Simulation summary

- gaseous C2F3I, name: trifluoroiodoethylene: G0W0@ωB97X-D3(BJ)//ωB97X-D3(BJ) (remark: not checked against measurements) E_B of occupied level 11 (numbered from the HOMO, degenerate levels grouped) 20.4 eV, E_B of occupied level 12 (numbered from the HOMO, degenerate levels grouped) 21.7 eV, E_B of occupied level 13 (numbered from the HOMO, degenerate levels grouped) 22.9 eV, E_B of occupied level 14 (numbered from the HOMO, degenerate levels grouped) 26.0 eV, E_B of occupied level 15 (numbered from the HOMO, degenerate levels grouped) 39.0 eV, E_B of occupied level 16 (numbered from the HOMO, degenerate levels grouped) 40.3 eV
- gaseous pyrrolidine: G0W0@ωB97X-D3(BJ)//ωB97X-D3(BJ) (remark: not checked against measurements) E_B of occupied level 11 (numbered from the HOMO, degenerate levels grouped) 23.2 eV, E_B of occupied level 12 (numbered from the HOMO, degenerate levels grouped) 24.1 eV, E_B of occupied level 13 (numbered from the HOMO, degenerate levels grouped) 28.5 eV
- gaseous GeMe3(OSiH3), name: trimethyl(siloxy)germane: G0W0@ωB97X-D3(BJ)//ωB97X-D3(BJ) (remark: not checked against measurements) E_B of occupied level 11 (numbered from the HOMO, degenerate levels grouped) 22.3 eV, E_B of occupied level 12 (numbered from the HOMO, degenerate levels grouped) 23.2 eV, E_B of occupied level 13 (numbered from the HOMO, degenerate levels grouped) 29.7 eV
- gaseous GeMe3(OMe), name: methoxytrimethylgermane: G0W0@ωB97X-D3(BJ)//ωB97X-D3(BJ) (remark: not checked against measurements) E_B of occupied level 11 (numbered from the HOMO, degenerate levels grouped) 21.7 eV, E_B of occupied level 12 (numbered from the HOMO, degenerate levels grouped) 22.2 eV, E_B of occupied level 13 (numbered from the HOMO, degenerate levels grouped) 23.1 eV, E_B of occupied level 14 (numbered from the HOMO, degenerate levels grouped) 30.1 eV